Computed values

Crystal, Symmetry, System, Functional, Result
magnesium germanium nitride, "I4̄2d, no. 122", "temperature: 300, mass of: Ge, mass: 28.1", "Boltzmann equation in r2SCAN+rVV10, with Ge's mass set to 28.1", "κ_l,avg (300 K, BTE, r2SCAN, mass of one element modified) 87.38 W/(m K); r2SCAN Boltzmann-transport lattice thermal conductivity κ_l along the best-conducting direction at 300 K after mass substitution on one element 89.25 W/(m K); lowest directional κ_L at 300 K (r2SCAN, phonon BTE, mass of one element altered) 86.45 W/(m K); r2SCAN-BTE phonon thermal conductivity anisotropy factor (highest/lowest direction) at 300 K after changing the atomic mass of one element 1.03; orientationally averaged lattice thermal conductivity κ_l at 300 K with monoisotopic elements and mass substitution on one species (Peierls–Boltzmann equation, r2SCAN) 96.35 W/(m K); r²SCAN BTE mode-averaged phonon linewidth normalized by frequency at 300 K with mass substitution on one element 0.30 %"
MgTi₃N, "Pm3̄m, no. 221", -, DFT-r2SCAN, root mean square Fermi velocity 3.18 10⁵ m/s; ω_p (E ∥ a) 3.25 eV; ω_p (E ∥ b) 3.25 eV; c-axis plasma frequency 3.25 eV
calcium zirconium borate, "R3̄, no. 148", -, DFT-r2SCAN, bulk modulus 123 GPa
ordered GaSb₀.₇₅As₀.₂₅, "P4̄3m, no. 215", -, DFT-r2SCAN, EPC constant λ at an n-type doping level of 0.1 electrons/atom (r2SCAN) 0.75; α²F-weighted log-average phonon energy from r2SCAN with 0.1 excess electrons per atom 7.8 meV; superconducting T_c from an anisotropic r2SCAN calculation with 0.1 extra electrons/atom 3.4 K; r2SCAN-calculated critical temperature for superconductivity at an electron doping level of 0.1 per atom 3.3 K